- double perovskite Sr2AlTaO6 in Fm-3m, at 4 GPa: HSE06 hybrid DFT a 7.732 Å, ρ$_{calc}$ 6.885 g/cc, average distance from each atom to its closest neighbor 2.072 Å, shortest Al–neighbor distance in the first coordination shell 1.898 Å, longest Al bond length in the first coordination shell 1.898 Å, relative volume change -2.014 % [measured: Sr2AlTaO6 (double perovskite, Fm-3m) at ambient pressure: a = 7.791 Å]
- Ge$_{2}$TiF$_{8}$ in C2/m: r2SCAN+rVV10 a 9.154 Å, lattice parameter b 7.033 Å, ρ$_{calc}$ 3.671 g/cc, average distance from each atom to its closest neighbor 1.864 Å, β (conventional cell) 105.1 deg
- TeSe$_{2}$ in C2, under 2 GPa: r2SCAN+D3(BJ) (remark: doubtful: two programs disagree under rev-vdW-DF2) a 7.234 Å
- ordered Cd$_{0.75}$Hg$_{0.25}$SbAs in R3m: r2SCAN meta-GGA a 7.820 Å, c-axis lattice parameter 17.41 Å, ρ$_{calc}$ 7.155 g/cc, average distance from each atom to its closest neighbor 2.825 Å, shortest Cd–neighbor distance in the first coordination shell 2.933 Å, longest Cd bond length in the first coordination shell 3.232 Å